First-principles data

* anatase polymorph of TiO2, (001) epilayer with +3% biaxial strain, sp. gr. P41212: r2SCAN+rVV10 (remark: not checked against measurements) strain energy relative to the unstrained cell 58.4 meV per formula unit, average in-plane normal stress (positive in tension) 8.4 GPa